Simulation summary

DFT-r2SCAN run on CuPbF6 (P3) finished: net magnetic moment μ = 0.2 μB/atom
DFT-HSE06 run on manganese chromium gallium sulfide (Mn2Cr3GaS8) (#166) (remark: not the ground state) finished: net magnetic moment μ = 1.4 μB/atom